Computed values

compound  space group  functional  lattice constant a [Å]  lattice constant b [Å]  lattice constant c [Å]  density [g/cm³]  mean distance to the nearest neighbour [Å]  β of the conventional cell [°]
Zn2Sn2Bi3As  C2  r2SCAN  14.20  6.367  6.316  6.927  2.611  116.0